Calculated properties

Crystal; Symmetry; System; Functional; Remark; Result
3C-silicon carbide; F-43m; Pt substituting for Si, 3C polytype, charge 0, spin 1, about Cs symmetry, nucleus: C with 4 Si at 1.88 to 1.89 Å, 4.76 Å from the atom with the most spin, mean of 4 alike, the lower in isotropic coupling's size of 2 such; PBEsol on HSE06 geometries; the ground state is unsure; "isotropic ¹³C hyperfine coupling constant 5.43 MHz; ¹³C anisotropic hyperfine parameter b (A∥ = a + 2b) 0.62 MHz; Voronoi spin population of the atom 0.012 electrons"
diamond (carbon); -; substitutional Be impurity paired with the C self-interstitial, charge -1, spin 1/2, about C1 symmetry, nucleus: C with 4 C at 1.45 to 1.58 Å, 2.15 Å from the atom with the most spin; HSE06; this charge is never the stable one; "isotropic ¹³C hyperfine coupling constant 75.6 MHz; ¹³C anisotropic hyperfine parameter b (A∥ = a + 2b) 5.47 MHz; Voronoi spin population of the atom 0.044 electrons; PAW-sphere s spin population of the atom 0.010 electrons; p contribution to the site's PAW-sphere spin magnetisation 0.025 electrons"